crystal & space group & system & theory & remark & result \\
\hline
diffusion of the pair of substitutional Ru and a vacancy on Cu sites along the (112)[1-10] symmetric tilt grain boundary in θ-CuAl2 & - & - & RPBE & not checked against measurements; a path might leave an antisite behind; a lower path may exist & diffusion barrier along [1-10] 2.42 eV; diffusion barrier along [11-1] 2.42 eV; excess migration barrier over bulk for the easiest direction 0.64 eV; migration barrier in the easiest direction minus the bulk's, plus the segregation energy -0.72 eV \\
Al3Ru2 & I4/mmm & Si diffusion via vacancies, on Al's site, paired with a vacancy of Al & r²SCAN & not checked against measurements; activation energies built on it missed their lab check & in-plane migration barrier, (001) plane 1.33 eV; upper limit on the migration energy for diffusion in all three dimensions 3.55 eV; highest saddle-point energy for solute jumps, relative to the most stable solute–vacancy pair 1.33 eV \\
Al3Sc & Pm-3m & Re diffusion via vacancies, on Al's site, paired with a vacancy of Al & optB86b-vdW on r²SCAN geometries & not checked against measurements; activation energies built on it missed their lab check & E_m (3D) 2.35 eV; highest saddle-point energy for solute jumps, relative to the most stable solute–vacancy pair 2.35 eV \\
diffusion of the substitutional S–V_Al complex along the [1-10]-axis Σ3 (111) symmetric tilt grain boundary of NiAl (CsCl type) & - & - & RPBE & not checked against measurements; the defect's lowest form includes an antisite, and might come apart; a path might leave an antisite behind; may depend on the cell's width; a lower path may exist & diffusion barrier along [1-10] 1.42 eV; diffusion barrier along [11-2] 1.42 eV; excess migration barrier over bulk for the easiest direction -0.51 eV; migration barrier in the easiest direction minus the bulk's, plus the segregation energy -1.00 eV \\
diffusion of the Si self-interstitial along the coincidence interface of B20 CoSi(001) with Ti(0001) & - & matched at 6:15 surface cells, rotated by 0°, Ti strained by 3.4% and -0.5% & RPBE & the same calculation in r2SCAN missed its lab check; an idealized interface; metastable, as the host can rebuild around the defect; not relaxed in its magnetic state; may depend on the cell's width; the interface was relaxed in a higher electronic state & diffusion barrier along [100] 2.46 eV \\
diffusion of the pair of substitutional S and a vacancy on Al sites along the Σ5 (310)[001] symmetric tilt grain boundary in CsCl-type IrAl & - & - & RPBE & not checked against measurements & diffusion barrier along [001] 1.64 eV \\
Ni3Si & Pm-3m & Ni migration by the vacancy mechanism, self-diffusion & r²SCAN & not checked against measurements; an upper bound; activation energies built on it missed their lab check & E_m (3D) 1.11 eV \\
CZr & Fm-3m & In diffusion via vacancies, on C's site, paired with a vacancy of C & optB86b-vdW on r²SCAN geometries & not checked against measurements; activation energies built on it missed their lab check & E_m (3D) 3.43 eV; highest saddle-point energy for solute jumps, relative to the most stable solute–vacancy pair 2.13 eV \\
RuSi & Pm-3m & Fe diffusion via vacancies, on Ru's site, paired with a vacancy of Ru & r²SCAN & not checked against measurements; an upper bound; activation energies built on it missed their lab check & E_m (3D) 3.98 eV; highest saddle-point energy for solute jumps, relative to the most stable solute–vacancy pair 3.00 eV \\
Si3Ti5 & P6_3/mcm & Y diffusion via vacancies, on Ti's site, paired with a vacancy of Ti & optB86b-vdW on r²SCAN geometries & not checked against measurements; an upper bound; activation energies built on it missed their lab check & diffusion barrier along [001] 2.75 eV; upper limit on the migration energy for diffusion in all three dimensions 4.07 eV; highest saddle-point energy for solute jumps, relative to the most stable solute–vacancy pair 1.54 eV \\
diffusion of the interstitial O in bulk tetragonal MoSi2 & - & - & r²SCAN+rVV10 & the same calculation in r2SCAN missed its lab check & E_mig 0.86 eV \\
NiSi2 & Fm-3m & diffusion of interstitial Cu & RPBE on r²SCAN geometries & not checked against measurements & E_m (3D) 1.20 eV; solution energy at the highest saddle point, relative to bulk Cu 3.22 eV \\